Calculated properties

At the r2SCAN+rVV10 level, HF-adsorbed bixbyite Y₂O₃(111) (3.1 HF/nm², initially bare) (lateral cell area of 1.94 nm²) shows a mean QTAIM (Bader) atomic charge of added H bonded to 1 O of 0.56 e and a d_H-O (avg.), added H bound to 1 O of 0.962 Å.
At the r2SCAN+rVV10 level, initially clean m-HfO₂(1̄11) with an adsorbed HBr density of 10.7 × 10¹⁴ cm⁻² (lateral cell area of 1.31 nm²) (remark: a rebuilt layer, which a real surface needn't reach) shows a mean QTAIM (Bader) atomic charge of added Br bonded to 1 Hf of -0.65 e and a d_Br-Hf (avg.), added Br bound to 1 Hf of 2.761 Å.